Computed values

- the product complex of the gas-phase ligand exchange MoO2(acac)2 + AlCl3 → MoO2(acac)Cl + Al(acac)Cl2, singlet; acac: acetylacetonate: ωB97X-D3(BJ) scissile Mo–O bond distance 3.95 Å, Mayer bond order for the molybdenum–oxygen bond that undergoes cleavage in the reaction 0.00, scissile Al–Cl bond distance 4.11 Å, Mayer bond order for the aluminum–chlorine bond that undergoes cleavage in the reaction 0.00, r(Mo–Cl) for the bond made in the reaction 2.29 Å, Mo-Cl Mayer bond order (bond formed by the reaction) 1.07
- gas-phase reaction MoO2(OH)Cl + H2O → MoO2(OH)2 + HCl: ωB97X-D3(BJ) d(Mo–O) of the new bond in the first product 1.87 Å, Mayer bond order (MBO) of the newly formed Mo–O bond in the first product 0.94, net atomic charge of Mo in the first product by Hirshfeld partitioning 1.02 e, length of the new hydrogen–chlorine bond in the second reaction product 1.28 Å, MBO of the newly formed H–Cl bond in product 2 0.99
- the gas-phase reaction MoCl5 + Si(OH)(NH2)3 → Mo(OSi(NH2)3)Cl4 + HCl, second reactant: a molecular model of a silanol on nitride; surface modeled: silicon nitride: ωB97X-D3(BJ) (remark: the new group bends back onto the metal, which a surface may not allow) d(Mo–O) of the new bond in the first product 1.83 Å, Mayer bond order (MBO) of the newly formed Mo–O bond in the first product 1.10, net atomic charge of Mo in the first product by Hirshfeld partitioning 0.71 e
- entrance-channel complex of the gas-phase MoO2Br2 + Si(NH2)3 → MoOBr2 + Si(O)(NH2)3 reaction, doublet; second reactant: a molecular model of a K centre, which is a threefold Si with an unpaired electron; surface modeled: silicon nitride: ωB97X-D3(BJ) scissile Mo–O bond distance 1.71 Å, Mayer bond order for the molybdenum–oxygen bond that undergoes cleavage in the reaction 1.69, r(Si–O) for the bond made in the reaction 3.78 Å, Si-O Mayer bond order (bond formed by the reaction) 0.00